Computed values

crystal, symmetry, system, method, calculated energy band gap [eV]
Ta4W, -, "(100) surface slab, about 7 Å thick ({210} on the underlying cubic axes), with Mo for the outermost Ta", HISS, 0.00
LaNi9In2, P4/mbm, "(100) surface, 12.3 Å film", AM05, 0.00